Simulation summary

Formula	Symmetry	Case	Functional	Remark	ω_max(Γ) [cm-1]
monoclinic PCl5	P2_1/c, monoclinic	-	rVV10	without LO-TO splitting	534
tetragonal CdAu2SiS4	I-42m, tetragonal	-	PET-MAD-S 1.6 (machine-learned potential)	without LO-TO splitting	470
Mn2HfMoO8	Cmmm	-	MACE-MPA-0 (machine-learned potential)	without LO-TO splitting	741
tetragonal ZnAu3Sc4	P4/mmm, tetragonal	-	GGA-PBEsol	without LO-TO splitting	246
monoclinic C2H4P4	Cc, monoclinic	-	r2SCAN+D3(BJ)	without LO-TO splitting	3112
tetragonal PdSr3La	I4mm, tetragonal	-	HSE03	without LO-TO splitting	141
tetragonal Ru6MnTa	P4/mmm, tetragonal	-	MACE-MPA-0 (machine-learned potential)	without LO-TO splitting	190
PbCaSn2O6	P4/mmm	-	GGA-PBEsol	without LO-TO splitting	800
orthorhombic InCo6Fe5	Immm, orthorhombic	-	MACE-MPA-0 (machine-learned potential)	without LO-TO splitting	267
cubic La2Si2O7	Fd-3m, cubic	-	MACE-MPA-0 (machine-learned potential)	without LO-TO splitting	679
cubic TiSiO4	F-43m, cubic	-	GGA-PBEsol	without LO-TO splitting	1069
CdHg3Se3Te	Amm2	-	MACE-MPA-0+D3(BJ) (machine-learned potential)	without LO-TO splitting	159
Pb2Hg4SSe5	P3m1	-	PET-OMat-S (machine-learned potential)	without LO-TO splitting	184
monoclinic C3H5AuClN	P2_1/m, monoclinic	-	HSE06+D3(BJ)	without LO-TO splitting	3167
tetragonal NiCoFeMn	I-4m2, tetragonal	-	GGA-PBEsol	without LO-TO splitting	300
monoclinic C4H7BrINS2	Cc, monoclinic	P = 3 GPa	rVV10	without LO-TO splitting	3113